First-principles data

Sc$_2$Ti$_3$O$_9$ (Cmcm, orthorhombic) | DFT-HSE06 | theoretical band gap: 4.5 eV
RbYHf$_2$O$_6$ (C2/m, monoclinic) | r2SCAN0 | volume: 16 Å³/atom
PtAl$_3$O$_6$H$_2$ (P$\bar{3}$m1, trigonal) | DFT-r2SCAN | density: 6.07 g/cm³ | energy above competing phases: 25 meV/atom | cohesive energy: 5.56 eV/atom | states at Fermi level: 0.04 per eV per atom
SrSnBi2 (P4/mmm) | DFT-r2SCAN | volume: 31 Å³/atom